Simulation summary

Calculations on a (010)-oriented film of Ir₂MnTe₆ (about 8 Å thick (on the ordered crystal's own axes), with Ru for the outermost Ir) with HSE06 hybrid DFT yield a density of states within about 0.2 eV of the Fermi level of 0.389 states/eV per atom, a spin polarisation near the Fermi level of 17.19 % and a largest spin moment on one atom of 4.023 μB.
With DFT (PBEsol), we obtain for a (100)-oriented film of RuCuAl₄ (about 12 Å thick, with Ni for the outermost Al) a mean distance to the nearest neighbour of 2.368 Å, a height between the outermost atoms of 8.983 Å and a distance from a replaced site to the nearest atom of the rest of the film of 2.262 Å.
Calculations on V substituting for Ti (next to 8 Rh and 4 Ti) in Ti3IrRh2 [P4/mmm] (1 in 12) with HSE06 hybrid DFT (remark: doubtful) yield a net spin moment of the cell of 3.406 μB.
With PET-MAD-S 1.6 (machine-learned potential), we obtain for the (110) surface of Y4ScS4 [I4/m] (11.9 Å film) a surface energy of 1.11 J/m2.
Calculations on the (11-20) surface of La6NbO12 [R-3] (10.2 Å film) with HSE06 hybrid DFT yield a theoretical band gap of 0.00 eV.
Calculations on the (11-20) surface of PtNiO2 [R-3m] (8.5 Å film) with r2SCAN meta-GGA (remark: not the ground state) yield a surface energy of 1.43 J/m2.
With PET-OMat-S (machine-learned potential), we obtain for the NiSi (110) surface [P4/mmm, tetragonal] (9.2 Å film) a surface energy of 1.02 J/m2.
Calculations on Au replacing Nb (Au_Nb) in Ca₂Nb₂O₇ [Fd-3m, cubic] (1 in 8) with HSE06 hybrid DFT yield a theoretical gap between filled and empty levels of 1.177 eV.
With HSE06 hybrid DFT, we obtain for the TlMnAsI₆ (11-20) surface [P312, trigonal] (7.3 Å film) an ionization energy of 6.56 eV.
With PET-OMat-S (machine-learned potential), we obtain for YAgSe₂ [P-42₁m, tetragonal] a shear modulus (Hill average) of 25.29 GPa, a Young's modulus (Hill average) of 65.08 GPa, an elastic constant C11 of 81.81 GPa, an elastic constant C12 of 38.85 GPa, an elastic constant C13 of 37.51 GPa and an elastic constant C33 of 68.05 GPa.
With HSE06 hybrid DFT, we obtain for Li replacing Mg (Li_Mg) in Mg₂LaPt [Cmcm, orthorhombic] (1 in 12) a substitution energy of 0.41 eV.
With HSE06 hybrid DFT, we obtain for the Ba₄PoI₄ (110) surface [C2/m, monoclinic] (9.2 Å film) (remark: doubtful: it includes the strain energy of another functional's geometry) a surface energy of 0.35 J/m2.
With r2SCAN meta-GGA, we obtain for LaIrGe [P213] a lattice constant a of 6.507 Å, a density of 9.732 g/cm³, a mean distance to the nearest neighbour of 2.635 Å and a shortest distance between two atoms of 2.397 Å.
With HSE06 hybrid DFT, we obtain for the HfVO₄ (010) surface [P2/c, monoclinic] (5.1 Å film) a surface energy of 0.64 J/m2.
With r2SCAN+rVV10, we obtain for Rh substituting for Si (site 2 of 2) in SiSe2 [P21/c] (1 in 8) (remark: doubtful: it includes the strain energy of another functional's geometry) a substitution energy of 1.88 eV.
With r2SCAN meta-GGA, we obtain for the Ti₂VGe₆ (001) surface [C222, orthorhombic] (20.0 Å film) a work function of 3.95 eV.
With DFT (PBEsol), we obtain for Fe replacing Ti (Fe_Ti) in B2 TiRu (1 in 16) a density of states within about 0.4 eV of the Fermi level of 0.353 states/eV per atom, a spin polarisation near the Fermi level of 1.71 %, a net spin moment of the cell of 4.311 μB and a largest spin moment on one atom of 3.158 μB.
Calculations on ZrTi₆N₇ [R-3m, rhombohedral] with SOGGA (remark: doubtful: it includes the strain energy of another functional's geometry) yield an energy of formation of -1.93 eV/atom.
With r2SCAN+SOC, we obtain for a (311) slab of auricupride (AuCu₃) (6.7 Å film) a density of states within about 0.2 eV of the Fermi level of 0.281 states/eV per atom.
With r2SCAN+rVV10, we obtain for the Cs₂SrMnBr₆ (10-10) surface [P-3m1, trigonal] (20.0 Å film) an ionization energy of 5.33 eV.
With MACE-MPA-0 (machine-learned potential), we obtain for neutral Nb on the Sn site (Nb_Sn) (10-fold site) in NbSn₅ [Pmma, orthorhombic] (24-atom cell, Sn-rich) (remark: doubtful: it relaxed to a cell whose proportions differ from the given one's by over 8%) a defect formation energy of -0.13 eV.
Calculations on the IrAu₂Zn₅ (100) surface [I4/mmm, tetragonal] (6.0 Å film) with SOGGA yield a density of states within about 0.2 eV of the Fermi level of 0.293 states/eV per atom.
With HISS, we obtain for Si replacing P (Si_P) in In₃PSb₂ [P-3m1, trigonal] (1 in 4) a density of states within about 0.4 eV of the Fermi level of 0.393 states/eV per atom.
With AM05, we obtain for Ta₅AlSi₂ [I4/mcm, tetragonal] a density of states within about 0.4 eV of the Fermi level of 0.294 states/eV per atom.
With r2SCAN meta-GGA, we obtain for HfRhCoIn [I-4m2, tetragonal] a density of states within about 0.4 eV of the Fermi level of 0.311 states/eV per atom and a largest spin moment on one atom of 1.508 μB.
With SOGGA, we obtain for Ba replacing Ca (Ba_Ca) in CaPdBN [P4/nmm, tetragonal] (1 in 16) (remark: doubtful: it includes the strain energy of another functional's geometry) a substitution energy of 1.05 eV.
Calculations on neutral Sn on the Ge site (Sn_Ge) (next to 1 Ge and 3 Sn) in Sn₇Ge₅Si₄ [P1, triclinic] (32-atom cell, from the pure elements) with DFT-LDA (remark: doubtful: it includes the strain energy of another functional's geometry) yield a defect formation energy of 0.08 eV.
Calculations on a neutral Ge vacancy (next to 3 Hf and 6 Rh) in HfRhGe [P31m] (27-atom cell) with r2SCAN meta-GGA yield a mean outward shift of the defect site's first shell of neighbours of -0.156 Å and a largest shift of a host atom of 0.498 Å.
Calculations on the Sr₃Co₂O₄Cl₂ (101) surface [I4/mmm, tetragonal] (11.4 Å film) with HSE12s (remark: doubtful: the run may have ended in a false, metastable or unconverged electronic or spin state) yield a net moment of 0.48 μB/atom.
With DFT (PBEsol), we obtain for IrPtSi [P4/nmm] a density of states within about 0.4 eV of the Fermi level of 0.507 states/eV per atom.
Calculations on Ti replacing Nb (Ti_Nb) (site 3 of 6) in Nb₃S₅ [P1, triclinic] (1 in 12) with HSE06 hybrid DFT yield a theoretical gap between filled and empty levels of 0.000 eV.
With r2SCAN meta-GGA, we obtain for Zn replacing Ag (Zn_Ag) in Ni₃AgCu₂Sn₂ [P-4m2, tetragonal] (1 in 4) a substitution energy of -0.36 eV.